Calculated properties

## NiAl-on-NiAl(100) thermal ALD (Al-terminated starting surface, Ni(CH2CHCH2)2 pulse, then AlCl3 pulse, then H2 pulse), doses: 10 Pa for 2 s then 100 Pa for 10 s then 100 Pa for 10 s, with 5 s purges
a mean-field microkinetic model on r2SCAN+rVV10//rev-vdW-DF2 (worse than guessing on published processes) results
remark: this model missed its lab check; growth from the precursor alone may be false; the model has no sink for the precursor's carbon, so any that stays limits growth; no growth of NiAl; that may be false, as this functional puts deposition too far uphill
net Al loading per cycle at T = 100 °C: 0.00 atoms/nm²
net Ni loading per cycle at T = 100 °C: 0.00 atoms/nm²

## IrAl-on-IrAl(110) ALD (thermal, Al/Ir-terminated starting surface, IrCl(CO)3 → Al(CH3CH(CH2)CH3)3), doses: 10 Pa for 2 s then 100 Pa for 10 s, with 5 s purges
a mean-field microkinetic model on optB88-vdW//rev-vdW-DF2 (worse than guessing on published processes) results
remark: this model missed its lab check; growth from the precursor alone may be false; the model has no sink for the precursor's carbon, so any that stays limits growth; saturation is unsure, as dense layers rebuild the surface; unlimited, CVD-like growth from an endless supply of gas, with solid C favoured; the amount may depend on the film's assumed reach
net Al loading per cycle at T = 300 °C: 50 atoms/nm²
net Ir loading per cycle at T = 300 °C: 47 atoms/nm²

## thermal ALD of ZrAl3 on Al-terminated D023-ZrAl3(110) from Zr(N(CH3)2)3Cp, then Al(C2H5)3, doses: 10 Pa for 2 s then 100 Pa for 10 s, with 5 s purges
a mean-field microkinetic model on optB88-vdW//rev-vdW-DF2 (worse than guessing on published processes) results
remark: this model missed its lab check; the model has no sink for the precursor's carbon, so any that stays limits growth; no growth of ZrAl3, with solid ZrN favoured; that may be false, as this functional puts deposition too far uphill
net Al loading per cycle at T = 100 °C: 0.00 atoms/nm²
net Zr loading per cycle at T = 100 °C: 0.00 atoms/nm²